With RPBE//rev-vdW-DF2, we obtain for the I-transfer step from adsorbed CH<sub>3</sub>CH<sub>2</sub>I to the Ru(0001) surface, CH<sub>3</sub>CH<sub>2</sub>I* → C<sub>2</sub>H<sub>5</sub>* + I* (remark: further bonds break past the saddle) a transition-state energy relative to the adsorbed reactant of 0.16 eV and a transition-state level on the energy profile, with the gas-phase reactant as zero of -0.28 eV.
Calculations on the reaction Co(cyclo[CCHCHCHCH])(Cp)* → Co(Cp)* + cyclo[CCHCHCHCH]* on Co(0001) with r2SCAN+rVV10//rev-vdW-DF2 (remark: the same calculation in rev-vdW-DF2 missed its lab check; its magnetic state may differ from rev-vdW-DF2's; the saddle has no imaginary mode on a rigid slab; the top lies below the separated reactants or products) yield a transition-state energy relative to the adsorbed reactant of 0.72 eV.
With rev-vdW-DF2, we obtain for MoOCl<sub>4</sub>* → MoCl<sub>4</sub>* + O* on Mo-precovered, Si-terminated tetragonal MoSi<sub>2</sub>(112) (19.4 Mo/nm²) (1.24 nm² cell) (remark: this method missed its lab check on clean surfaces' barriers; the surface itself rearranges; the layer rearranges into a lower form than its reference; an adsorbed state may be short-lived; it may split as it lands; the barrier may be far too high, as the path may not begin at the reactant's lowest pose; only an estimate, as no saddle converged) a transition-state energy relative to the adsorbed reactant of 0.38 eV.
Calculations on the F-transfer step from adsorbed SiH<sub>2</sub>F<sub>2</sub> to the Ir(211) surface, SiH<sub>2</sub>F<sub>2</sub>* → SiH<sub>2</sub>F* + F* with rev-vdW-DF2 (remark: this method missed its lab check; it probably has a faster way to split) yield a transition-state energy relative to the adsorbed reactant of 0.65 eV and a transition-state level on the energy profile, with the gas-phase reactant as zero of 0.34 eV.
With r2SCAN+rVV10//rev-vdW-DF2, we obtain for the F-transfer step from adsorbed BHF to the Mo(111) surface, BHF* → BH* + F* (remark: the same calculation in rev-vdW-DF2 missed its lab check) a transition-state energy relative to the adsorbed reactant of 0.39 eV.
Calculations on the reaction Ni(cyclo[CCHCHCHCH])(Cp)* → Ni(Cp)* + cyclo[CCHCHCHCH]* on Al/Ni-terminated NiAl(110) with r2SCAN+rVV10//rev-vdW-DF2 (remark: the same calculation in rev-vdW-DF2 missed its lab check; the saddle has no imaginary mode on a rigid slab) yield a transition-state energy relative to the adsorbed reactant of 0.52 eV.
With optB88-vdW//rev-vdW-DF2, we obtain for the reaction CH2C(CH)CH2* → CH2C(C)CH2* + H* on N-terminated ε-TaN(10-11) (remark: the same calculation in rev-vdW-DF2 missed its lab check) a transition-state energy relative to the adsorbed reactant of 0.80 eV.
Calculations on the reaction Rh(PF3)4* → Rh(PF3)3* + PF3* on Rh(111) with r2SCAN+rVV10//rev-vdW-DF2 (remark: the same calculation in rev-vdW-DF2 missed its lab check; the slab's lower magnetic state isn't used) yield a transition-state energy relative to the adsorbed reactant of 0.13 eV.
Calculations on CH<sub>3</sub>CH* → CH<sub>3</sub>C* + H* on the Si-terminated NiSi<sub>2</sub>(111) surface with r2SCAN+rVV10//rev-vdW-DF2 (remark: the same calculation in rev-vdW-DF2 missed its lab check) yield a transition-state energy relative to the adsorbed reactant of 1.65 eV.
Calculations on PtCl<sub>2</sub>_ad → PtCl_ad + Cl_ad on PtSi (011) (Si-terminated, axes b < a < c) with rev-vdW-DF2 (remark: this method missed its lab check; the surface itself rearranges) yield a transition-state energy relative to the adsorbed reactant of 0.40 eV.
With optB88-vdW//rev-vdW-DF2, we obtain for the reaction Co(iPr-dad)* → Co(CH3CH(CH3)NCHCNCH(CH3)CH3)* + H* on Si-terminated CoSi2(111) (iPr-dad: 1,4-diisopropyl-1,4-diazabutadiene) (remark: the same calculation in rev-vdW-DF2 missed its lab check; the barrier may be too low, as DFT didn't follow the whole path) a transition-state energy relative to the adsorbed reactant of 1.17 eV.
Calculations on acac loss from adsorbed SiCl<sub>3</sub>OC(CH<sub>3</sub>)(CHC(CH<sub>3</sub>)(O)), giving acac* + SiCl<sub>3</sub>*, on Ni/Si-terminated NiSi(111) (acac: acetylacetonate) with RPBE//rev-vdW-DF2 (remark: a lower, chelated state may have been missed; only an estimate, as no saddle converged) yield a transition-state energy relative to the adsorbed reactant of 1.37 eV.
With optB88-vdW//rev-vdW-DF2, we obtain for the elementary step C<sub>2</sub>H<sub>2</sub>* → CHC* + H* at the Al/Co-terminated (110) surface of CoAl (remark: the same calculation in rev-vdW-DF2 missed its lab check) a transition-state energy relative to the adsorbed reactant of 1.21 eV and a transition-state level on the energy profile, with the gas-phase reactant as zero of -1.70 eV.
With RPBE//rev-vdW-DF2, we obtain for Ir(CH<sub>2</sub>CHCH<sub>2</sub>)_ad → Ir(CH<sub>2</sub>CCH<sub>2</sub>)_ad + H_ad on IrSi (011) (Si-terminated, axes b < a < c) (remark: the barrier may be too low, as DFT didn't follow the whole path) a transition-state energy relative to the adsorbed reactant of 1.49 eV.
With RPBE//rev-vdW-DF2, we obtain for the reaction SiClI3* → SiI3* + Cl* on Si-terminated C54-TiSi2(111) (remark: only an estimate, as no saddle converged; the reactant is unbound in this method, so this means little) a transition-state energy relative to the adsorbed reactant of 0.43 eV.